Calculated properties

rev-vdW-DF2 run on Ir(111) with adsorbed CHCHCHCHCHO (remark: some starts fell apart, so it may be short-lived) finished: minimum adsorbate–surface C–Ir distance = 2.05 Å, minimum adsorbate–surface O–Ir distance = 2.01 Å, longest intra-adsorbate C-C bond length = 1.51 Å, carbon–oxygen bond length in the adsorbate = 1.36 Å
PBEsol on HSE06 geometries run on GaN, Na_Ga, charge 0, spin 1, about Cs symmetry, nucleus: N with 3 Ga at 1.94 to 1.96 Å and 1 Na at 2.25 Å, with the most spin, mean of 2 alike finished: isotropic hyperfine parameter A_iso of ¹⁴N = 7.10 MHz, ¹⁴N dipolar HFCC A_dip (A∥ = A_iso + 2A_dip) = 11.7 MHz, quadrupolar coupling constant CQ for nitrogen-14 = 1.53 MHz, net spin within the atom's Voronoi cell = 0.513 electrons
B3LYP-D4/C-PCM with 12 explicit outer waters run on C₅H₁₁NO₂S molecule in water, singlet, protonated at amine N; ligand, in any protonation state: L-methioninate finished: average hydrogen-bond number ⟨NHB⟩ (donor: solute, acceptor: outer waters) = 1.7, mean number of H-bonds accepted by the solute from the outer waters = 4.3
PBE0-D3(BJ)//ωB97X-D3(BJ) run on gaseous GeHFCl2, name: dichlorofluorogermane (remark: not checked against measurements) finished: ionization energy (adiabatic) = 11.24 eV, adiabatic electron affinity = 1.34 eV, vertical electron detachment energy of the anion = 3.24 eV
DD-PBE0 on HSE06 geometries run on Si, vanadium interstitial defect, charge +1, spin 2, about D2d symmetry, nucleus: V with 10 Si at 2.47 to 2.75 Å, part of the defect and with the most spin (remark: not checked against measurements; the ground state is unsure) finished: ⁵¹V quadrupolar coupling constant = -3.61 MHz
HISS + transition-state theory with a kT/h prefactor run on near-interface Si DB (three O back bonds) in nitrided SiO₂ on Si(001), 5.8 Å into the amorphous SiO2 from interface 1, total charge 0, reaction: Si• + H2 → Si-H + H (remark: one path at one site in one model; the same calculation in HSE06 missed its lab check) finished: decadic logarithm of the forward rate constant in 1/s, corrected for zero-point energy, at 125 °C = 9.8, decadic logarithm of the forward rate constant in 1/s, corrected for zero-point energy, at 400 °C = 11.3, zero-point-corrected log10 of the reverse reaction rate in s⁻¹ at 125 °C = 10.0, zero-point-corrected log10 of the reverse reaction rate in s⁻¹ at 400 °C = 11.4
r2SCAN+SOC + Boltzmann transport with a constant mean free path run on La₅Pb₃As [P6₃/mcm], r²SCAN geometry (remark: the same calculation in r2SCAN missed its lab check; its Fermi surface is small, so slight doping could change this greatly; the mean Hall coefficient's sign depends on the scattering that is assumed) finished: apparent carrier density 1/(e·abs(⟨RH⟩)) at 295 K = 0.0315 ×10²² cm⁻³, Hall mobility μH at 295 K per nanometer of mean free path = 4.64 cm²/Vs
r2SCAN+rVV10 run on single Ag atom on freestanding 1T-HfSe₂ monolayer with two Se vacancies at nearest sites on opposite faces (remark: not checked against measurements; the empty opening is metastable; leaving the opening costs more) finished: activation energy for penetration of the sheet from the site where it lands = 1.03 eV
one-shot HSE06 on r2SCAN+rVV10 orbitals and geometries run on freestanding ZrO₂ membrane with (111) faces and 5 cation layers, derived from the polar oIII polymorph (Pca2_1), c-axis polarization, 6 H₂O added to each side of the slab, in-plane cell area 46 Å² (remark: the same calculation in r2SCAN+rVV10 missed its lab check; includes the effect of the field from its faces' net charge) finished: reaction energy per H₂O taken up by the bare film (negative if exothermic) = -0.803 eV
ωB97M-V/SMD//B3LYP-D4 with 12 explicit outer waters run on aqueous equilibrium [Cu(C3H2O4)(H2O)2]⁻ ⇌ [Cu(C3H2O4)(OH)]²⁻ + H2O + H⁺, ligand, in any protonation state: malonate (remark: this method missed its lab check; the method's mean absolute error on like measurements is 1.6 log units) finished: acid dissociation constant (pKa) at 25 °C = 11.3, standard Gibbs free energy of reaction at 25 °C = 64.8 kJ/mol
HSE06 on r2SCAN geometries run on In-Ga-Zn oxide (amorphous, 1:4:1 metal atomic ratio), O atom (bonded to 4 Ga at 1.95 to 2.12 Å), non-defective cell, melt-quench realization 2 (remark: such values missed their lab check; a learned potential made the glass) finished: electric quadrupole coupling constant C_Q of the O-17 nucleus = 3.25 MHz
optB88-vdW//r2SCAN+rVV10 run on methylated amorphous SiO2 (a model of SiOCH), with 2.8 Si-CH3 and 1.4 OH per nm², reaction O-H* + Ru(EtCp)2 → O-Ru(EtCp)* + EtCpH (Ru(EtCp)2 = bis(ethylcyclopentadienyl)ruthenium) at a full inhibitor layer of hexamethyldisilazane (bound by SiMe3(NHSiMe3) + H* → SiC3H9* + SiC3H11N; 0.7 per nm²), 1.45 nm² cell (remark: not checked against measurements; one patch of a glass that a learned potential made; the slab may have a lower form) finished: saddle-point energy relative to the isolated reactants = 1.31 eV, activation barrier from the adsorbed state = 2.28 eV, TS energy on the inhibited surface relative to that on the uninhibited surface, each at its best site = 0.50 eV, adsorbed-product state energy with respect to the isolated reactants = 0.46 eV, ΔE_rxn (separated reactants → separated products) = 2.17 eV
LAK on r2SCAN geometries run on In-Ga-Zn oxide (amorphous, 1:1:2 metal atomic ratio), In atom (neighbours O at 2.08, 2.12, 2.12, 2.14 and 2.57 Å; nearest metal Zn at 3.08 Å; 4.21 Å from the defect) at an O vacancy (charge +1; the missing O was bonded to 1 In, 1 Ga and 2 Zn; nearest metals Zn at 1.7 Å, Zn at 2.0 Å, In at 2.3 Å, Ga at 2.9 Å and Ga at 3.7 Å) (remark: not checked against measurements; a learned potential made the glass; the isotropic part lacks core polarization; this form is never the stable one in HSE06) finished: a_iso(¹¹⁵In) = 60.0 MHz, principal ¹¹⁵In hyperfine coupling constant of least magnitude = 58.9 MHz, middle eigenvalue of the In-115 hyperfine matrix (ordered by magnitude) = 59.2 MHz, strongest principal hyperfine coupling to the indium-115 nucleus = 62.0 MHz
HSE run on antiperovskite Ti3InC [Pm-3m], r2SCAN structure finished: Sharvin conductance per unit area through the (001) plane = 0.463 ×10¹⁵ S/m², Sharvin conductance per unit area through the (110) plane = 0.433 ×10¹⁵ S/m², Sharvin conductance per unit area through the (111) plane = 0.431 ×10¹⁵ S/m²
transition-state theory on optB88-vdW//r2SCAN+rVV10 run on clean Cu(111) surface, reaction Hf(OtBu)4 → C16H35HfO4* + H* (by C-H scission; Hf(OtBu)4 = tetrakis(tert-butoxo)hafnium) at a full inhibitor layer of pyridine (bound by pyridine → C5H4N* + ½ H2; 4.7 per nm²), 1.48 nm² slab cell, gas phase at 10 Pa (remark: not checked against measurements; a higher saddle may lie on the way; assumes that the H is carried off; the inhibitors move aside, over an unknown barrier; with estimated vibrations) finished: log10 of the site-normalised net rate (s⁻¹) at 150 °C, parallel reactions not considered = -30.3, log10 of the site-normalised net rate (s⁻¹) at 250 °C, parallel reactions not considered = -25.6, log10 of the site-normalised net rate (s⁻¹) at 350 °C, parallel reactions not considered = -22.3
r2SCAN+rVV10 run on Hf_Ga substitutional defect at the 180° DW on (213̄0) in wz-GaN, IDB* model, kink interval 2½ cells, step mechanism: kink motion, charge: +1, wall area per defect: 87 Å² (remark: not checked against measurements; uncorrected for its images' field, which can attract the wall) finished: Ea for the wall step through the defect, easier direction = 0.793 eV, ΔE‡ of the domain-wall step through the defect, harder direction = 0.798 eV, overall energy barrier for the domain wall to pass the defect, easier direction = 1.261 eV, ΔE_barrier for the DW to pass the defect, overall, harder direction = 1.286 eV
ωB97M-V//ωB97X-D3(BJ) run on gas-phase dissociation Hf(NEtMe)⁺ → Hf⁺ + NEtMe (remark: not checked against measurements; spin-contaminated; an atom's spin-orbit lowering may be too small) finished: dissociation energy D_0 = 4.46 eV
r²SCAN run on F-for-N substitution in a monoclinic HfO₂(010) stack with TiN(001) electrodes on both sides and 3.7 extra O per nm², outermost electrode layer at interface 1, site coordinated by 5 Ti, 9.4×10¹³ cm⁻² (remark: one site in one model; not checked against measurements) finished: formation energy at the metal gate Fermi level, chemical potentials from F₂ and N₂ molecules = -2.02 eV
r2SCAN-D4/SMD//B3LYP-D4 run on aqueous cleavage of the Zn-O bond of Zn(OH)(H2O)2-OSn(OH)3 (a cluster model of an oxide of In, Ga, Zn or Sn, such as IGZO or ITO) by water, microsolvated by 3 additional waters, hydrolysis in pure water (remark: this method missed its lab check; includes the metal's uptake of water; the metal may hold too few waters; forms with a further bridge, which can be much lower, were left out) finished: Gibbs energy change ΔG for forming the prereaction complex from the separated reactants at 25 °C = -78.7 kJ/mol, Gibbs free energy of activation for Zn–O bond cleavage at 25 °C relative to the separated reactants = -55.1 kJ/mol, product-complex free energy at 25 °C, referenced to the free reactants = -70.1 kJ/mol
r2SCAN-D4//ωB97X-D3(BJ) run on reaction ScCl₂(g) + e⁻ → ScCl⁺(g) + Cl(g) + 2e⁻ (remark: not checked against measurements) finished: thermochemical onset at 0 K = 11.58 eV
rev-vdW-DF2//r2SCAN+rVV10 run on clean Ru(0001) surface, reaction Ru(tmm)(CO)3 → Ru(tmm)(CO)2* + CO* (Ru(tmm)(CO)3 = tricarbonyl(trimethylenemethane)ruthenium) at a full inhibitor layer of trimethylamine (bound by NMe3 → C3H8N* + ½ H2; 3.2 per nm²), less one molecule per cell,, 1.57 nm² periodic slab model (remark: not checked against measurements; the inhibitors move aside, over an unknown barrier) finished: adsorbed-product state energy with respect to the isolated reactants = -2.49 eV
PBE0-D3(BJ)//ωB97X-D3(BJ) run on RhCl⁻ formation by electron attachment to gas-phase RhOCl with loss of a neutral oxygen atom (remark: not checked against measurements) finished: thermochemical onset at 0 K = 2.23 eV
RPBE//r2SCAN+rVV10 run on amorphous Si2N2O with 1.7 NH2, 3.4 OH and 3.4 NH per nm², etch step (*NH)2(*O)Si(OH) + HCl(g) → (*NH)(*O)SiCl(OH) + *NH2 (HCl breaking the Si-N back bond), at the Si that starts bonded to O at 1.62, O at 1.66, N at 1.70 and N at 1.73 Å, whose 1.73 Å bond breaks, 1.18 nm² cell (remark: r2SCAN+rVV10 missed its lab check on barriers; a higher saddle may lie on the way; a proton is already shared or passed in the adsorbed state; its edge-sharing tetrahedra may be unusually reactive; one patch of a glass that a learned potential made; one site of one small amorphous model; the saddle covers only a later part of the step; the surface is metastable, as it has a lower form) finished: activation energy from the adsorbed state = 0.83 eV
r²SCAN run on o-Hf₀.₅Zr₀.₅O₂ (Pca2₁, polar) with 1.56% of O sites vacant and uncompensated, (001) film, -2% biaxial strain, Hf₁₆Zr₁₆O₆₃ SQS cell, single domain, axis 1 = long axis, axis 3 ∥ P (fluorite reference) (remark: not checked against measurements) finished: effective piezoelectric coefficient d33,f of a clamped film along the film normal = -2.18 pm/V